DFT results

Hf9BiSi5 (C2/m, monoclinic), far configuration
functional: OFR2
density of states within about 0.4 eV of the Fermi energy: 0.608 states/eV per atom

LaRh2NiB (P2/m, monoclinic), Co_Ni, 1 out of 6
functional: SOGGA
remark: doubtful: it includes the strain energy of another functional's geometry
substitution energy: 0.25 eV